DFT results

Q: What does DFT-r2SCAN give for ZrFeAl (Imma)?
A: The bulk modulus B0 is 119 GPa.

Q: What does DFT-r2SCAN give for Ti8O15 (Cmm2)?
A: The D_calc is 3.80 g/cm³, the formation energy with respect to competing phases is 64 meV atom⁻¹, the atomization energy per atom is 6.71 eV per atom and the N(EF) is 0.09 per eV per atom.

Q: What does DFT-r2SCAN give for a neutral N vacancy in Li18CaMg2Hf6Zr6N24 (C2/m) (N-rich)?
A: The formation energy E_f is 3.2 eV.

Task: estimate the r2SCAN+U result for TiWO5 (P4/n).
Answer: volume per atom 13 Å^3/atom

Task: estimate the DFT-PBEsol result for Ni2GaSi (11-1) (P2_1/m) (without spin polarization).
Answer: E_vac − EF 4.6 eV

Task: estimate the DFT-r2SCAN result for Zn3Ta2O8 (C2/c).
Answer: bulk modulus B0 133 GPa

Task: estimate the DFT-HSE06 result for Bi12RhTa2ReO28 (P1).
Answer: calculated bandgap energy 1.9 eV

Q: What does r2SCAN+rVV10 give for GaAlS3 (R3m)?
A: The enthalpy of formation is -1.0 eV per atom.

Task: estimate the r2SCAN+U result for monoclinic manganese metavanadate (remark: the magnetic order is undecided).
Answer: maximum local magnetic moment 4.10 μB, saturation magnetization 0.57 T and magnetic energy difference ΔE = E_other − EFM (lowest-energy other order) 0.0 meV per magnetic atom

Q: What does DFT-r2SCAN give for CaAu2Ge2 (I4/mmm)?
A: The enthalpy of formation is -0.5 eV per atom.

Q: What does RPBE give for V3Rh2B4 (010) (Immm)?
A: The O adsorption energy (RPBE) is 0.56 eV, the E_ads of CO (RPBE) is -1.62 eV and the relative adsorption energy Ead(O) − Ead(CO) at the RPBE level is 2.18 eV.

Task: estimate the DFT-r2SCAN result for LiAlSi3O8 (P-1).
Answer: enthalpy of formation -3.0 eV per atom